Relaxed structures from a DFT study of the reaction O-Mn(EtCp)* + H2O → O-Mn(OH)* + EtCpH (co-reactant's ligand exchange; following O-H* + Mn(EtCp)2 → O-Mn(EtCp)* + EtCpH; the grafted Mn is bonded to one O and one OH of the surface) on α-cristobalite SiO2(101) with 4.9 single silanols per nm²

They can include metastable forms and reference structures, such as a clean host or a free molecule. Learned potentials proposed many of the starting structures, and made any amorphous part.

A slab (C7H24MnO64Si32, net moment 5 μB), relaxed in r2SCAN+rVV10 with the first 40 atoms held:
128
Lattice="12.8567 0 0 -2.0524 12.6918 0 0 0 25" pbc="T T F"
H 7.08 2.814 6
H 3.353 5.987 6
H -0.375 9.16 6
H 8.755 12.333 6
H 1.73 0.184 6.474
H 10.859 3.357 6.474
H 7.132 6.53 6.474
H 3.405 9.703 6.474
O 5.86 1.102 7.332
O 2.133 4.275 7.332
O 11.262 7.448 7.332
O 7.535 10.621 7.332
Si 6.589 2.542 7.355
Si 2.862 5.715 7.355
Si -0.866 8.888 7.355
Si 8.264 12.061 7.355
Si 2.254 0.294 7.843
O 9.266 0.518 7.774
Si 11.383 3.467 7.843
O 5.539 3.691 7.774
Si 7.656 6.64 7.843
O 1.812 6.864 7.774
Si 3.929 9.813 7.843
O 10.942 10.037 7.774
O 0 2.816 7.898
O 9.129 5.989 7.898
O 5.402 9.162 7.898
O 1.675 12.335 7.898
Si 5.232 0.017 8.345
O 2.383 1.84 8.29
Si 1.505 3.19 8.345
O 11.512 5.013 8.29
Si 10.634 6.363 8.345
O 7.785 8.186 8.29
Si 6.907 9.536 8.345
O 4.058 11.358 8.29
O 7.806 2.577 8.414
O 4.078 5.75 8.414
O 0.351 8.923 8.414
O 9.48 12.096 8.414
Si 9.106 1.72 8.85
O 10.407 2.676 8.864
Si 5.376 4.889 8.855
O 6.678 5.847 8.865
Si 1.652 8.069 8.86
O 2.958 9.018 8.862
Si 10.777 11.238 8.851
O -0.776 12.192 8.864
O 5.285 0.663 9.817
O 1.525 3.825 9.828
O 10.649 6.999 9.827
O 6.913 10.165 9.832
O 8.922 1.144 10.349
O 5.179 4.299 10.348
O 10.546 10.669 10.344
O 1.47 7.541 10.378
Si 4.562 0.387 11.227
O 0.042 2.177 11.239
O 9.156 5.358 11.238
O 1.744 11.659 11.152
Si 0.852 3.581 11.269
Si 9.966 6.762 11.264
O 5.473 8.507 11.281
Si 6.252 9.926 11.28
O 3.539 1.6 11.522
O -0.148 4.804 11.605
O 8.962 7.983 11.598
O 5.237 11.138 11.621
Si 9.39 1.373 11.882
Si 5.627 4.493 11.893
Si 1.911 7.761 11.926
Si 11.054 10.873 11.869
O 7.111 3.911 12.149
O -0.334 10.255 12.054
O 10.85 0.757 12.161
O 9.5 2.94 12.249
O 3.378 7.145 12.198
O -1.684 12.44 12.249
O 5.719 6.059 12.266
O 5.709 0.42 12.379
Si 12.403 1.128 12.379
O 2.006 3.564 12.404
Si 8.653 4.31 12.375
O 11.118 6.762 12.399
Si 4.939 7.463 12.412
O 2.013 9.313 12.358
O 7.416 9.967 12.405
Si 1.188 10.721 12.378
Si 3.321 2.668 12.722
Si -0.398 5.924 12.749
Si 8.741 9.102 12.749
Si 5 12.299 12.718
O 8.321 0.596 12.823
O 4.587 3.676 12.828
O 0.85 6.943 12.841
O 10.012 10.095 12.838
O 1.391 11.531 13.736
O -0.212 1.804 13.844
O 8.887 4.986 13.84
O 5.217 8.103 13.883
H 3.169 0.878 14.033
O 3.014 1.839 14.089
H 0.695 1.749 14.176
H 9.792 4.94 14.176
O -0.733 5.197 14.169
H 6.14 8.092 14.173
O 8.387 8.381 14.168
O 4.686 11.615 14.191
H -0.353 4.325 14.322
H 8.795 7.528 14.351
H 5.341 10.997 14.534
H -0.295 9.273 14.704
Mn 2.619 11.096 15.162
H 1.47 7.584 15.348
H -1.003 7.756 15.27
C -0.407 8.619 15.572
C 0.948 8.171 16.11
H 3.866 8.492 16.078
H -0.976 9.164 16.327
C 3.263 9.288 16.491
C 1.841 9.288 16.562
H 0.788 7.486 16.952
C 3.745 10.495 17.066
C 1.45 10.508 17.166
H 4.78 10.775 17.199
H 0.435 10.83 17.346
C 2.618 11.262 17.467
H 2.645 12.225 17.955

A slab (C7H24MnO64Si32, net moment 5 μB), relaxed in r2SCAN+rVV10 with the first 40 atoms held:
128
Lattice="12.8567 0 0 -2.0524 12.6918 0 0 0 25" pbc="T T F"
H 7.08 2.814 6
H 3.353 5.987 6
H -0.375 9.16 6
H 8.755 12.333 6
H 1.73 0.184 6.474
H 10.859 3.357 6.474
H 7.132 6.53 6.474
H 3.405 9.703 6.474
O 5.86 1.102 7.332
O 2.133 4.275 7.332
O 11.262 7.448 7.332
O 7.535 10.621 7.332
Si 6.589 2.542 7.355
Si 2.862 5.715 7.355
Si -0.866 8.888 7.355
Si 8.264 12.061 7.355
Si 2.254 0.294 7.843
O 9.266 0.518 7.774
Si 11.383 3.467 7.843
O 5.539 3.691 7.774
Si 7.656 6.64 7.843
O 1.812 6.864 7.774
Si 3.929 9.813 7.843
O 10.942 10.037 7.774
O 0 2.816 7.898
O 9.129 5.989 7.898
O 5.402 9.162 7.898
O 1.675 12.335 7.898
Si 5.232 0.017 8.345
O 2.383 1.84 8.29
Si 1.505 3.19 8.345
O 11.512 5.013 8.29
Si 10.634 6.363 8.345
O 7.785 8.186 8.29
Si 6.907 9.536 8.345
O 4.058 11.358 8.29
O 7.806 2.577 8.414
O 4.078 5.75 8.414
O 0.351 8.923 8.414
O 9.48 12.096 8.414
Si 9.102 1.719 8.848
Si 5.381 4.895 8.848
O 10.409 2.67 8.866
O 6.682 5.849 8.864
Si 1.65 8.066 8.861
O 2.956 9.016 8.862
Si 10.775 11.237 8.854
O -0.777 12.192 8.865
O 5.263 0.644 9.835
O 1.538 3.786 9.847
O 10.67 7.004 9.823
O 6.941 10.182 9.819
O 8.869 1.146 10.338
O 10.529 10.675 10.346
O 5.208 4.329 10.351
O 1.462 7.506 10.366
O 9.268 5.286 11.22
O 5.494 8.494 11.21
O 1.769 11.625 11.203
Si 4.602 0.339 11.275
O 0.088 2.127 11.297
Si 0.892 3.532 11.3
Si 10.016 6.723 11.264
Si 6.277 9.911 11.257
O 3.592 1.556 11.643
O -0.114 4.746 11.639
O 8.966 7.895 11.617
O 5.25 11.105 11.604
Si 9.383 1.317 11.86
Si 5.706 4.548 11.875
Si 1.936 7.717 11.907
Si 11.06 10.813 11.871
O 10.845 0.656 12.016
O -0.326 10.189 11.987
O 7.174 3.93 12.124
O 3.415 7.098 12.126
O 9.537 2.873 12.271
O 5.801 6.106 12.278
O 2.036 9.263 12.331
O -1.705 12.368 12.328
O 5.755 0.364 12.42
Si 12.371 1.053 12.362
O 2.057 3.523 12.431
Si 8.73 4.267 12.366
O 11.178 6.745 12.389
Si 4.957 7.482 12.364
O 7.441 9.916 12.378
Si 1.183 10.652 12.395
Si 3.423 2.718 12.739
Si 8.745 9.035 12.748
O 8.342 0.556 12.832
O 4.654 3.756 12.816
Si -0.357 5.89 12.761
O 0.909 6.884 12.849
O 10.032 10.007 12.834
Si 5.046 12.215 12.766
O 12.517 1.791 13.816
O 8.956 4.961 13.825
O 5.169 8.197 13.816
O 1.283 11.387 13.781
H 6.079 8.211 14.145
O 3.33 1.958 14.201
H 9.867 4.948 14.152
O -0.713 5.168 14.181
O 8.374 8.327 14.169
H 4.764 10.544 14.221
O 4.861 11.505 14.213
H -0.361 4.279 14.308
H 8.715 7.439 14.319
H 12.504 1.226 14.591
H 3.424 2.507 14.987
Mn 1.984 12.585 15.072
H 2.689 9.546 15.214
H 3.32 8.294 16.291
C 2.779 9.241 16.26
H 6.54 0.349 16.642
H 1.767 9.064 16.63
H 4.516 10.439 16.734
C 5.489 0.207 16.846
H 4.701 2.294 16.907
C 4.509 1.231 16.97
C 3.491 10.308 17.091
C 2.81 11.645 17.083
C 3.269 0.61 17.257
C 1.436 11.902 17.325
H 2.326 1.112 17.419
H 0.679 11.156 17.518
H 3.575 9.957 18.126

A slab (C7H24MnO64Si32, net moment 5 μB), relaxed in r2SCAN+rVV10 with the first 40 atoms held:
128
Lattice="12.8567 0 0 -2.0524 12.6918 0 0 0 25" pbc="T T F"
H 7.08 2.814 6
H 3.353 5.987 6
H -0.375 9.16 6
H 8.755 12.333 6
H 1.73 0.184 6.474
H 10.859 3.357 6.474
H 7.132 6.53 6.474
H 3.405 9.703 6.474
O 5.86 1.102 7.332
O 2.133 4.275 7.332
O 11.262 7.448 7.332
O 7.535 10.621 7.332
Si 6.589 2.542 7.355
Si 2.862 5.715 7.355
Si -0.866 8.888 7.355
Si 8.264 12.061 7.355
Si 2.254 0.294 7.843
O 9.266 0.518 7.774
Si 11.383 3.467 7.843
O 5.539 3.691 7.774
Si 7.656 6.64 7.843
O 1.812 6.864 7.774
Si 3.929 9.813 7.843
O 10.942 10.037 7.774
O 0 2.816 7.898
O 9.129 5.989 7.898
O 5.402 9.162 7.898
O 1.675 12.335 7.898
Si 5.232 0.017 8.345
O 2.383 1.84 8.29
Si 1.505 3.19 8.345
O 11.512 5.013 8.29
Si 10.634 6.363 8.345
O 7.785 8.186 8.29
Si 6.907 9.536 8.345
O 4.058 11.358 8.29
O 7.806 2.577 8.414
O 4.078 5.75 8.414
O 0.351 8.923 8.414
O 9.48 12.096 8.414
Si 9.106 1.72 8.85
O 10.407 2.676 8.864
Si 5.376 4.889 8.855
O 6.679 5.846 8.865
Si 1.652 8.069 8.86
O 2.957 9.018 8.862
Si 10.777 11.238 8.851
O -0.777 12.192 8.864
O 5.288 0.664 9.816
O 1.519 3.822 9.83
O 10.651 7.001 9.826
O 6.915 10.166 9.832
O 5.179 4.302 10.349
O 10.545 10.665 10.342
O 8.922 1.147 10.351
O 1.471 7.538 10.377
O 1.723 11.669 11.132
Si 4.556 0.389 11.222
O 9.165 5.353 11.234
O 0.033 2.185 11.253
Si 0.85 3.585 11.275
Si 9.966 6.762 11.26
O 5.466 8.505 11.269
Si 6.247 9.922 11.275
O 3.542 1.609 11.517
O -0.14 4.816 11.613
O 8.952 7.976 11.591
O 5.232 11.135 11.615
Si 9.384 1.373 11.886
Si 5.625 4.497 11.895
Si 1.908 7.772 11.924
Si 11.045 10.871 11.869
O -0.344 10.252 12.062
O 10.844 0.757 12.17
O 7.11 3.919 12.15
O 3.373 7.155 12.207
O -1.692 12.438 12.244
O 9.493 2.938 12.259
O 5.713 6.063 12.269
O 2.012 9.329 12.334
O 5.7 0.409 12.379
Si 12.397 1.128 12.387
O 2.007 3.565 12.408
Si 8.654 4.313 12.376
O 11.117 6.773 12.397
Si 4.936 7.469 12.41
O 7.405 9.957 12.407
Si 1.177 10.732 12.364
Si 3.322 2.669 12.723
Si 8.733 9.093 12.744
Si 4.994 12.292 12.715
O 8.312 0.593 12.821
O 4.587 3.678 12.83
Si -0.399 5.939 12.753
O 0.847 6.963 12.847
O 9.998 10.092 12.832
O 1.396 11.549 13.715
O 8.888 5.002 13.835
O -0.213 1.788 13.856
O 5.223 8.12 13.874
H 3.18 0.873 14.029
O 3.017 1.834 14.085
H 0.696 1.736 14.184
H 9.792 4.954 14.175
O -0.745 5.223 14.176
H 6.145 8.089 14.167
O 8.393 8.364 14.163
O 4.692 11.593 14.186
H 8.765 7.487 14.312
H -0.328 4.376 14.365
H 5.329 10.933 14.486
H 0.054 8.523 14.871
Mn 2.638 11.001 15.096
H 2.685 7.926 15.287
H -0.805 10.857 15.313
H 10.813 9.628 15.584
C 2.575 8.784 15.936
C -0.018 8.92 15.889
C -1.086 10.007 15.941
C 1.343 9.37 16.33
H -0.333 8.072 16.511
H 4.69 9.262 16.462
C 3.64 9.502 16.542
H -1.232 10.374 16.959
C 1.653 10.477 17.16
C 3.072 10.565 17.292
H 0.941 11.148 17.618
H 3.61 11.278 17.9

A slab (H16MnO65Si32, net moment 5 μB), relaxed in r2SCAN+rVV10 with the first 40 atoms held:
114
Lattice="12.8567 0 0 -2.0524 12.6918 0 0 0 25" pbc="T T F"
H 7.08 2.814 6
H 3.353 5.987 6
H -0.375 9.16 6
H 8.755 12.333 6
H 1.73 0.184 6.474
H 10.859 3.357 6.474
H 7.132 6.53 6.474
H 3.405 9.703 6.474
O 5.86 1.102 7.332
O 2.133 4.275 7.332
O 11.262 7.448 7.332
O 7.535 10.621 7.332
Si 6.589 2.542 7.355
Si 2.862 5.715 7.355
Si -0.866 8.888 7.355
Si 8.264 12.061 7.355
Si 2.254 0.294 7.843
O 9.266 0.518 7.774
Si 11.383 3.467 7.843
O 5.539 3.691 7.774
Si 7.656 6.64 7.843
O 1.812 6.864 7.774
Si 3.929 9.813 7.843
O 10.942 10.037 7.774
O 0 2.816 7.898
O 9.129 5.989 7.898
O 5.402 9.162 7.898
O 1.675 12.335 7.898
Si 5.232 0.017 8.345
O 2.383 1.84 8.29
Si 1.505 3.19 8.345
O 11.512 5.013 8.29
Si 10.634 6.363 8.345
O 7.785 8.186 8.29
Si 6.907 9.536 8.345
O 4.058 11.358 8.29
O 7.806 2.577 8.414
O 4.078 5.75 8.414
O 0.351 8.923 8.414
O 9.48 12.096 8.414
Si 9.104 1.719 8.849
O 10.409 2.671 8.866
Si 5.379 4.894 8.854
O 6.682 5.848 8.864
Si 1.65 8.067 8.857
O 2.955 9.018 8.861
Si 10.778 11.236 8.854
O -0.779 12.196 8.864
O 5.264 0.647 9.831
O 1.513 3.8 9.841
O 10.659 7.007 9.822
O 6.937 10.187 9.818
O 8.893 1.146 10.345
O 10.563 10.654 10.343
O 5.198 4.339 10.362
O 1.459 7.506 10.359
O 9.242 5.315 11.233
O 5.481 8.506 11.21
O 1.703 11.695 11.226
Si 4.556 0.398 11.257
O 0.058 2.18 11.329
Si 0.862 3.587 11.297
Si 9.991 6.751 11.262
Si 6.26 9.924 11.251
O 3.584 1.651 11.578
O -0.133 4.812 11.628
O 8.948 7.937 11.598
O 5.231 11.126 11.58
Si 9.37 1.336 11.877
Si 5.683 4.552 11.894
Si 1.932 7.751 11.894
Si 11.063 10.83 11.876
O 10.832 0.688 12.103
O 7.156 3.946 12.135
O 3.402 7.118 12.129
O -0.328 10.218 12.08
O 9.512 2.894 12.276
O 5.776 6.114 12.292
O 2.051 9.305 12.276
O -1.703 12.4 12.268
O 5.712 0.402 12.412
Si 12.372 1.078 12.378
O 2.029 3.589 12.421
Si 8.708 4.292 12.379
O 11.147 6.79 12.392
Si 4.945 7.496 12.369
O 7.415 9.945 12.382
Si 1.196 10.685 12.429
Si 3.381 2.758 12.741
Si 8.727 9.068 12.741
Si 5.007 12.24 12.729
O 8.313 0.558 12.824
O 4.643 3.751 12.841
Si -0.375 5.954 12.756
O 0.89 6.948 12.843
O 10.005 10.051 12.828
O 8.943 4.984 13.836
O 5.159 8.232 13.811
O 1.386 11.385 13.829
O -0.242 1.751 13.856
O 3.203 2.004 14.186
H 9.85 4.955 14.171
O -0.735 5.254 14.185
H 6.058 8.198 14.168
O 8.361 8.354 14.158
H 4.786 10.545 14.192
O 4.688 11.507 14.154
H 8.731 7.481 14.328
H 2.293 1.734 14.362
H -0.205 4.498 14.454
H 12.225 1.289 14.602
Mn 2.542 12.54 14.813
O 5.536 0.867 16.022
H 5.186 1.713 16.306

A slab (H16MnO65Si32, net moment 5 μB), relaxed in r2SCAN+rVV10 with the first 40 atoms held:
114
Lattice="12.8567 0 0 -2.0524 12.6918 0 0 0 25" pbc="T T F"
H 7.08 2.814 6
H 3.353 5.987 6
H -0.375 9.16 6
H 8.755 12.333 6
H 1.73 0.184 6.474
H 10.859 3.357 6.474
H 7.132 6.53 6.474
H 3.405 9.703 6.474
O 5.86 1.102 7.332
O 2.133 4.275 7.332
O 11.262 7.448 7.332
O 7.535 10.621 7.332
Si 6.589 2.542 7.355
Si 2.862 5.715 7.355
Si -0.866 8.888 7.355
Si 8.264 12.061 7.355
Si 2.254 0.294 7.843
O 9.266 0.518 7.774
Si 11.383 3.467 7.843
O 5.539 3.691 7.774
Si 7.656 6.64 7.843
O 1.812 6.864 7.774
Si 3.929 9.813 7.843
O 10.942 10.037 7.774
O 0 2.816 7.898
O 9.129 5.989 7.898
O 5.402 9.162 7.898
O 1.675 12.335 7.898
Si 5.232 0.017 8.345
O 2.383 1.84 8.29
Si 1.505 3.19 8.345
O 11.512 5.013 8.29
Si 10.634 6.363 8.345
O 7.785 8.186 8.29
Si 6.907 9.536 8.345
O 4.058 11.358 8.29
O 7.806 2.577 8.414
O 4.078 5.75 8.414
O 0.351 8.923 8.414
O 9.48 12.096 8.414
Si 9.105 1.719 8.849
O 10.409 2.672 8.866
Si 5.379 4.894 8.854
O 6.682 5.848 8.864
Si 1.65 8.068 8.858
O 2.956 9.017 8.861
Si 10.776 11.235 8.852
O -0.78 12.195 8.864
O 5.279 0.64 9.833
O 1.508 3.797 9.844
O 10.659 7.009 9.821
O 6.933 10.186 9.818
O 8.901 1.146 10.345
O 10.55 10.649 10.338
O 5.197 4.339 10.362
O 1.458 7.514 10.362
O 9.232 5.319 11.227
O 5.479 8.507 11.214
O 1.695 11.689 11.205
Si 4.558 0.386 11.252
O 0.044 2.183 11.334
Si 0.856 3.586 11.3
Si 9.986 6.753 11.258
Si 6.256 9.926 11.252
O 3.593 1.648 11.557
O -0.13 4.816 11.636
O 8.944 7.94 11.593
O 5.227 11.129 11.583
Si 9.366 1.344 11.88
Si 5.677 4.55 11.897
Si 1.928 7.761 11.898
Si 11.054 10.825 11.868
O 10.824 0.692 12.124
O 7.152 3.948 12.137
O 3.396 7.127 12.134
O -0.337 10.209 12.059
O 9.511 2.903 12.273
O 5.765 6.111 12.295
O 2.045 9.314 12.286
O -1.709 12.396 12.254
O 5.692 0.375 12.432
Si 12.369 1.074 12.382
O 2.025 3.575 12.423
Si 8.703 4.298 12.377
O 11.14 6.788 12.39
Si 4.94 7.497 12.373
O 7.413 9.948 12.381
Si 1.18 10.692 12.415
Si 3.38 2.745 12.727
Si 8.722 9.067 12.74
Si 5.008 12.235 12.742
O 8.295 0.579 12.821
O 4.637 3.74 12.837
Si -0.379 5.962 12.759
O 0.884 6.958 12.845
O 10.001 10.05 12.828
O 8.942 4.993 13.831
O 5.156 8.232 13.815
O 1.343 11.416 13.805
O -0.221 1.735 13.862
O 3.187 1.95 14.152
H 9.848 4.963 14.167
O -0.742 5.272 14.191
H 6.056 8.2 14.171
O 8.358 8.349 14.155
H 4.783 10.54 14.19
O 4.764 11.507 14.179
H 8.718 7.47 14.317
H 2.26 1.769 14.357
H -0.175 4.562 14.504
H 12.262 1.264 14.611
Mn 2.425 12.653 14.776
O 5.405 0.962 16.011
H 6.195 0.602 16.417

A slab (H16MnO65Si32, net moment 5 μB), relaxed in r2SCAN+rVV10 with the first 40 atoms held:
114
Lattice="12.8567 0 0 -2.0524 12.6918 0 0 0 25" pbc="T T F"
H 7.08 2.814 6
H 3.353 5.987 6
H -0.375 9.16 6
H 8.755 12.333 6
H 1.73 0.184 6.474
H 10.859 3.357 6.474
H 7.132 6.53 6.474
H 3.405 9.703 6.474
O 5.86 1.102 7.332
O 2.133 4.275 7.332
O 11.262 7.448 7.332
O 7.535 10.621 7.332
Si 6.589 2.542 7.355
Si 2.862 5.715 7.355
Si -0.866 8.888 7.355
Si 8.264 12.061 7.355
Si 2.254 0.294 7.843
O 9.266 0.518 7.774
Si 11.383 3.467 7.843
O 5.539 3.691 7.774
Si 7.656 6.64 7.843
O 1.812 6.864 7.774
Si 3.929 9.813 7.843
O 10.942 10.037 7.774
O 0 2.816 7.898
O 9.129 5.989 7.898
O 5.402 9.162 7.898
O 1.675 12.335 7.898
Si 5.232 0.017 8.345
O 2.383 1.84 8.29
Si 1.505 3.19 8.345
O 11.512 5.013 8.29
Si 10.634 6.363 8.345
O 7.785 8.186 8.29
Si 6.907 9.536 8.345
O 4.058 11.358 8.29
O 7.806 2.577 8.414
O 4.078 5.75 8.414
O 0.351 8.923 8.414
O 9.48 12.096 8.414
Si 9.108 1.72 8.85
O 10.407 2.677 8.865
Si 5.379 4.895 8.853
O 6.681 5.85 8.862
Si 1.649 8.063 8.853
O 2.952 9.02 8.862
Si 10.778 11.236 8.854
O -0.776 12.192 8.863
O 5.234 0.637 9.845
O 1.519 3.825 9.826
O 10.654 7.011 9.82
O 6.936 10.191 9.818
O 1.462 7.454 10.335
O 10.559 10.656 10.343
O 8.927 1.144 10.35
O 5.206 4.337 10.358
O 9.196 5.356 11.237
O 5.447 8.534 11.202
Si 6.256 9.932 11.247
Si 4.527 0.423 11.281
O 0.061 2.168 11.256
Si 0.846 3.587 11.269
Si 9.982 6.773 11.261
O 1.669 11.721 11.278
O -0.174 4.799 11.593
O 8.959 7.977 11.592
O 5.237 11.147 11.583
O 3.587 1.677 11.653
Si 9.406 1.372 11.881
Si 5.674 4.574 11.891
Si 1.927 7.704 11.868
Si 11.058 10.849 11.875
O 3.402 7.095 12.131
O -0.347 10.198 12.083
O 10.862 0.751 12.161
O 7.138 3.951 12.16
O 2.045 9.271 12.187
O -1.672 12.418 12.24
O 9.51 2.936 12.251
O 5.803 6.144 12.256
O 5.698 0.392 12.439
Si 12.422 1.108 12.387
O 1.999 3.617 12.398
Si 8.689 4.32 12.381
O 11.138 6.79 12.391
Si 4.939 7.504 12.356
O 7.397 9.952 12.39
Si 1.185 10.631 12.414
Si -0.393 5.927 12.737
Si 8.726 9.094 12.744
Si 5.029 12.277 12.705
O 8.319 0.602 12.816
Si 3.347 2.813 12.802
O 4.611 3.825 12.843
O 0.88 6.917 12.823
O 9.988 10.094 12.834
O 8.938 4.991 13.845
O 5.166 8.235 13.802
O -0.197 1.765 13.857
O 1.419 11.21 13.866
H 0.698 1.698 14.217
O 3.062 2.163 14.245
H 9.853 4.964 14.162
O -0.754 5.215 14.159
H 6.067 8.174 14.152
O 8.36 8.371 14.157
H 4.903 10.613 14.231
O 4.723 11.563 14.168
H 8.76 7.514 14.34
H -0.301 4.395 14.377
Mn 2.62 12.364 14.728
H 3.818 2.021 14.896
O 4.946 1.255 15.711
H 5.784 1.644 15.963

A slab (H16MnO65Si32, net moment 5 μB), relaxed in r2SCAN+rVV10 with the first 40 atoms held:
114
Lattice="12.8567 0 0 -2.0524 12.6918 0 0 0 25" pbc="T T F"
H 7.08 2.814 6
H 3.353 5.987 6
H -0.375 9.16 6
H 8.755 12.333 6
H 1.73 0.184 6.474
H 10.859 3.357 6.474
H 7.132 6.53 6.474
H 3.405 9.703 6.474
O 5.86 1.102 7.332
O 2.133 4.275 7.332
O 11.262 7.448 7.332
O 7.535 10.621 7.332
Si 6.589 2.542 7.355
Si 2.862 5.715 7.355
Si -0.866 8.888 7.355
Si 8.264 12.061 7.355
Si 2.254 0.294 7.843
O 9.266 0.518 7.774
Si 11.383 3.467 7.843
O 5.539 3.691 7.774
Si 7.656 6.64 7.843
O 1.812 6.864 7.774
Si 3.929 9.813 7.843
O 10.942 10.037 7.774
O 0 2.816 7.898
O 9.129 5.989 7.898
O 5.402 9.162 7.898
O 1.675 12.335 7.898
Si 5.232 0.017 8.345
O 2.383 1.84 8.29
Si 1.505 3.19 8.345
O 11.512 5.013 8.29
Si 10.634 6.363 8.345
O 7.785 8.186 8.29
Si 6.907 9.536 8.345
O 4.058 11.358 8.29
O 7.806 2.577 8.414
O 4.078 5.75 8.414
O 0.351 8.923 8.414
O 9.48 12.096 8.414
Si 9.103 1.719 8.847
O 10.409 2.671 8.866
Si 5.379 4.892 8.85
O 6.681 5.848 8.865
Si 1.648 8.063 8.859
O 2.955 9.015 8.864
Si 10.777 11.245 8.854
O -0.769 12.188 8.866
O 5.253 0.646 9.833
O 1.561 3.814 9.827
O 10.682 6.999 9.825
O 6.923 10.155 9.835
O 8.888 1.135 10.334
O 5.202 4.303 10.347
O 1.441 7.488 10.356
O 10.527 10.762 10.378
O 0.207 2.036 11.212
O 9.276 5.275 11.209
O 1.895 11.542 11.231
Si 4.667 0.294 11.293
Si 0.919 3.49 11.263
Si 10.047 6.699 11.272
O 5.55 8.454 11.29
Si 6.31 9.885 11.302
O -0.147 4.644 11.617
O 9.026 7.888 11.647
O 3.587 1.442 11.709
O 5.29 11.073 11.685
Si 9.451 1.3 11.84
O 10.928 0.652 11.948
Si 5.728 4.482 11.868
Si 1.944 7.621 11.894
O -0.294 10.209 11.93
Si 11.091 10.845 11.89
O 3.433 7.017 12.045
O 7.204 3.871 12.076
O 9.595 2.86 12.245
Si 8.752 4.234 12.342
O 5.809 6.032 12.294
O 5.845 0.377 12.39
Si 12.421 1.089 12.369
O 2.106 3.53 12.369
O 11.216 6.681 12.39
Si 4.959 7.407 12.384
O 2.024 9.158 12.369
O 7.507 9.902 12.39
Si 1.233 10.57 12.371
O -1.624 12.383 12.473
Si 3.426 2.676 12.726
O 8.45 0.525 12.836
O 4.704 3.643 12.812
Si -0.346 5.781 12.757
O 0.942 6.753 12.829
Si 8.807 9.028 12.777
Si 5.117 12.233 12.811
O 10.089 10.018 12.853
O 12.505 1.926 13.747
O 8.948 4.924 13.807
O 1.302 11.304 13.781
O 5.042 8.046 13.871
O 3.153 1.948 14.195
H -0.506 4.073 14.167
H 9.844 4.881 14.169
O -0.677 5.028 14.162
H 5.914 8.258 14.222
O 8.493 8.331 14.21
H 8.736 7.405 14.309
O 4.972 11.633 14.303
H 4.227 11.049 14.469
Mn 0.187 12.621 14.505
H 0.067 1.502 14.569
H 2.735 2.486 14.879
O 0.992 0.842 15.618
H 0.511 0.421 16.332
